## monoclinic RbAg3GeS4 (P21/m)
r2SCAN+rVV10 shifted to the HSE06 gap results
long-wavelength refractive index: 2.31
optical permittivity ε_opt: 5.33
real part of the complex refractive index at 589 nm: 2.46
optical anisotropy Δn in the long-wavelength limit: 0.114
refractive-index anisotropy at 589 nm: 0.139
direct optical absorption onset E_onset at 1 μm⁻¹: 2.61 eV

## tetragonal Rb2K5Au3O2 (I4/mmm)
r2SCAN shifted to the HSE06 gap results
long-wavelength refractive index: 2.03
optical permittivity ε_opt: 4.10
real part of the complex refractive index at 589 nm: 2.23
optical anisotropy Δn in the long-wavelength limit: 0.078
refractive-index anisotropy at 589 nm: 0.180
direct optical absorption onset E_onset at 1 μm⁻¹: 1.60 eV